Computed values

Task: estimate the PET-OMat-S (machine-learned potential) result for TiWCu (P4/nmm).
Answer: incompressibility 177 GPa

Task: estimate the SevenNet-l3i5 (machine-learned potential) result for CaZn2Bi2 (P-3m1).
Answer: incompressibility 33 GPa